Computed values

At the r2SCAN level, Au_Rh in intermetallic Mn₂Ir₉Rh (P4/mmm) (1-in-4 replacement) shows a substitution energy of 1.60 eV.
According to PBEsol, the (100) surface of Cs2RhF4Cl2 (I4/mmm) (6.9 Å film) has a γ_surf of 0.13 J m-2.
According to r2SCAN, a neutral Nb vacancy in Ta2Nb2VN5 (P-6m2) (40-atom cell, from the pure elements) has a formation energy E_f of 3.99 eV.
At the r2SCAN+D3(BJ)-ATM level, the (1 1 0) face of intermetallic V₂Pd₃ (I4/mmm) (film 5.7 angstroms in thickness) (remark: doubtful: it includes the strain energy of another functional's geometry) shows a γ_surf of 2.41 J m-2.
At the BEEF-vdW level, strontium lutetium oxide (Sr₃Lu₄O₉) (R32) shows a hole eff. mass (directional harmonic avg.) of 0.996 m_0.
At the r2SCAN+SOC level, indium gallium arsenide (InGa₂As₃) (C222₁) (remark: doubtful: it includes the strain energy of another functional's geometry) shows a formation energy from the elements of -0.42 eV per atom.
At the rVV10 level, a nanosheet of TlHCl₂ (P2₁/m) (number of layers: 3) shows an EA of 3.66 eV.
At the MS1 level, ordered Hf₁.₅Ti₀.₅N (Amm2) shows a DOS within ~0.4 eV of EF of 0.437 states/eV per atom.
At the r2SCAN level, the (0 1 0) face of scandium nickel germanide (ScNiGe) (Pnma) (film 8.1 angstroms in thickness) shows a work function φ of 4.02 eV.
At the r2SCAN level, Zr substituting for Mo (site 2 of 2) in alpha-NiMoO4 (C2/m) (1 in 4) (remark: doubtful) shows a calculated maximum gap around the Fermi energy of 0.523 eV. Experimentally, undoped NiMoO4 (C2/m) has a band gap of 2.0 eV.
At the r2SCAN level, the (1 0 0) face of ordered Hf₀.₅Zr₂.₅C₂ (C2/m) (film 6.9 angstroms in thickness) shows an average nearest-neighbour interatomic distance of 2.254 Å, a slab thickness d between the centres of the outermost atoms of 4.646 Å and a shortest interatomic distance d_min of 2.214 Å.
At the r2SCAN+D3(BJ)+SOC level, intermetallic La₂Zn₂In (P4/mbm) shows a DOS within ~0.4 eV of EF of 0.760 states/eV per atom.
According to MACE-MPA-0 (machine-learned potential), a neutral Cs interstitial in Cs2SeCl6 (Fm-3m) (36-atom cell, from the pure elements) has a formation energy E_f of -1.39 eV.
According to HSE06, a neutral Ga vacancy in BaGa2Ge2 (Cmcm) (30-atom cell, from the pure elements) (remark: doubtful: it includes the strain energy of another functional's geometry) has a formation energy E_f of 1.82 eV.
At the r2SCAN level, scandium zinc vanadium oxide (ScZnVO₄) (Imma) shows a DOS within ~0.4 eV of EF of 0.251 states/eV per atom, a spin polarisation in the vicinity of the Fermi level of 100 % and a largest on-site spin moment of 1.622 μ_B.
At the PBEsol+DMFT level, Pd_Sn in romarchite (tin monoxide) (1-in-16 replacement) shows a largest persistent d-electron local moment in the paramagnet of 0.034 μ_B and a largest instantaneous d-shell magnetic moment of 0.809 μ_B.